1. tetragonal TlLiSe2 (space group I-42d): sX-LDA computed widest gap near the Fermi level 1.340 eV, computed gap between filled and empty levels 1.340 eV
2. InGa2AlSb4 (space group P-42m): r²SCAN+rVV10 computed widest gap near the Fermi level 0.518 eV, computed gap between filled and empty levels 0.518 eV